First-principles data

Task: estimate the HSE06 + spin-orbit coupling result for n-type conduction in Li2Ti6O13 [C2/m] (remark: The electrons are so heavy that they may hop rather than move in bands, which the calculation assumes).
Answer: Seebeck coefficient at 900 K and a carrier concentration of 1e+18 cm⁻³ -857 uV/K, Seebeck coefficient at 900 K and a carrier concentration of 1e+19 cm⁻³ -658 uV/K, Seebeck coefficient at 900 K and a carrier concentration of 1e+20 cm⁻³ -460 uV/K and Seebeck coefficient at 900 K and a carrier concentration of 1e+21 cm⁻³ -261 uV/K

Q: What does HSE06 + spin-orbit coupling give for free holes in Y2MgZrO6 [P2_1/c]?
A: The Seebeck coefficient at 300 K and a carrier concentration of 1e+18 cm⁻³ is 641 uV/K, the Seebeck coefficient at 300 K and a carrier concentration of 1e+19 cm⁻³ is 444 uV/K, the Seebeck coefficient at 300 K and a carrier concentration of 1e+20 cm⁻³ is 254 uV/K and the Seebeck coefficient at 300 K and a carrier concentration of 1e+21 cm⁻³ is 105 uV/K.

Q: What does r²SCAN+U give for MgCo3MnO8 [C2]?
A: The mean Mg on-site force constant is 123 N/m, the mean Co on-site force constant is 534 N/m, the mean Mn on-site force constant is 459 N/m and the mean O on-site force constant is 264 N/m.

Task: estimate the DFT (r2SCAN) result for Na3AuIn2 [Fd-3m].
Answer: temperature coefficient of resistivity at 300 K 0.34 % per K, 77 K resistivity 16 μΩ·cm, lowest 8 nm nanowire resistivity among the three axes at 300 K 120 μΩ·cm, electronic mean free path λ at T = 300 K weighted by contribution to the current 4.8 nm, Drude relaxation time at 300 K 9.0 fs and Wiedemann–Franz electronic thermal conductivity at 300 K 9.7 W/mK